First-principles data

Calculations on an isolated neutral Ni–I atom pair (lowest electronic state found, relative to the separated-atom limit) with scalar-relativistic LDA (remark: not checked against measurements) yield an interaction energy (0.3 Å apart) of 9078.0 eV, an interaction energy (0.35 Å apart) of 6097.4 eV, an interaction energy (0.4 Å apart) of 4276.2 eV, an interaction energy (0.45 Å apart) of 3047.8 eV, an interaction energy (0.5 Å apart) of 2168.6 eV and an interaction energy (0.6 Å apart) of 1167.3 eV.
With scalar-relativistic MP2, we obtain for an isolated neutral Ni–Hf atom pair (lowest electronic state found, relative to the separated-atom limit) (remark: not checked against measurements; lacks spin-orbit coupling, which matters here; less sure, as one determinant describes the pair poorly; far from CCSD(T), as second order isn't enough) an interaction energy (1.5 Å apart) of 3.750 eV and an interaction energy (2 Å apart) of -5.276 eV.
With scalar-relativistic r2SCAN, we obtain for an isolated pair of neutral Mo and W atoms (lowest electronic state found, relative to the separate atoms) (remark: not checked against measurements; lacks spin-orbit coupling, which matters here) an interaction energy (1.1 Å apart) of 127.4 eV, an interaction energy (1.2 Å apart) of 74.65 eV, an interaction energy (1.3 Å apart) of 42.41 eV, an interaction energy (1.4 Å apart) of 22.65 eV, an interaction energy (1.5 Å apart) of 10.72 eV and an interaction energy (1.6 Å apart) of 3.731 eV.
Calculations on an isolated neutral Si–Cd atom pair (lowest electronic state found, relative to the separated-atom limit) with scalar-relativistic MP2 (remark: not checked against measurements) yield an interaction energy (1.1 Å apart) of 67.63 eV, an interaction energy (1.2 Å apart) of 43.74 eV, an interaction energy (1.3 Å apart) of 28.77 eV, an interaction energy (1.4 Å apart) of 19.08 eV, an interaction energy (1.5 Å apart) of 12.70 eV and an interaction energy (1.6 Å apart) of 8.187 eV.
Calculations on an isolated pair of neutral K and Y atoms (lowest electronic state found, relative to the separate atoms) with scalar-relativistic CCSD(T) (remark: not checked against measurements) yield an interaction energy (1.5 Å apart) of 24.50 eV, an interaction energy (1.6 Å apart) of 17.75 eV, an interaction energy (1.8 Å apart) of 9.355 eV, an interaction energy (2 Å apart) of 4.969 eV, an interaction energy (2.2 Å apart) of 2.742 eV and an interaction energy (2.4 Å apart) of 1.564 eV.
With scalar-relativistic LDA, we obtain for an isolated neutral Si–Re atom pair (lowest electronic state found, relative to the separated-atom limit) (remark: not checked against measurements) an interaction energy (0.25 Å apart) of 9784.5 eV, an interaction energy (0.3 Å apart) of 6226.8 eV, an interaction energy (0.35 Å apart) of 4168.3 eV, an interaction energy (0.4 Å apart) of 2897.6 eV, an interaction energy (0.45 Å apart) of 2059.2 eV and an interaction energy (0.5 Å apart) of 1482.8 eV.
Calculations on an isolated neutral H–Os atom pair (lowest electronic state found, relative to the separated-atom limit) with scalar-relativistic LDA (remark: not checked against measurements; lacks spin-orbit coupling, which matters here) yield an interaction energy (0.45 Å apart) of 178.6 eV, an interaction energy (0.5 Å apart) of 130.5 eV, an interaction energy (0.6 Å apart) of 71.68 eV, an interaction energy (0.7 Å apart) of 40.15 eV, an interaction energy (0.8 Å apart) of 22.30 eV and an interaction energy (0.9 Å apart) of 11.74 eV.
With scalar-relativistic r2SCAN, we obtain for an isolated neutral Ar–Ni atom pair (lowest electronic state found, relative to the separated-atom limit) (remark: not checked against measurements) an interaction energy (0.5 Å apart) of 967.7 eV, an interaction energy (0.6 Å apart) of 527.9 eV, an interaction energy (0.7 Å apart) of 287.6 eV, an interaction energy (0.8 Å apart) of 165.0 eV, an interaction energy (0.9 Å apart) of 99.82 eV and an interaction energy (1 Å apart) of 62.77 eV.
Calculations on an isolated pair of neutral Ti and Rh atoms (lowest electronic state found, relative to the separate atoms) with scalar-relativistic r2SCAN (remark: not checked against measurements) yield an interaction energy (0.25 Å apart) of 10177.3 eV, an interaction energy (0.3 Å apart) of 6737.0 eV, an interaction energy (0.35 Å apart) of 4509.0 eV, an interaction energy (0.4 Å apart) of 3146.7 eV, an interaction energy (0.45 Å apart) of 2264.0 eV and an interaction energy (0.5 Å apart) of 1666.8 eV.
Calculations on an isolated neutral Sn–Sb atom pair (lowest electronic state found, relative to the separated-atom limit) with scalar-relativistic r2SCAN (remark: not checked against measurements) yield an interaction energy (2.4 Å apart) of -2.051 eV.
Calculations on an isolated neutral Ar–Rh atom pair (lowest electronic state found, relative to the separated-atom limit) with scalar-relativistic r2SCAN (remark: not checked against measurements) yield an interaction energy (2 Å apart) of 1.172 eV, an interaction energy (2.2 Å apart) of 0.504 eV, an interaction energy (2.4 Å apart) of 0.328 eV, an interaction energy (2.6 Å apart) of 0.135 eV, an interaction energy (2.8 Å apart) of 0.042 eV and an interaction energy (3 Å apart) of 0.003 eV.
Calculations on an isolated neutral Li–Ti atom pair (lowest electronic state found, relative to the separated-atom limit) with scalar-relativistic MP2 (remark: not checked against measurements) yield an interaction energy (1.3 Å apart) of 5.886 eV, an interaction energy (1.4 Å apart) of 4.352 eV, an interaction energy (1.5 Å apart) of 3.313 eV, an interaction energy (1.6 Å apart) of 2.518 eV, an interaction energy (1.8 Å apart) of 1.415 eV and an interaction energy (2 Å apart) of 0.698 eV.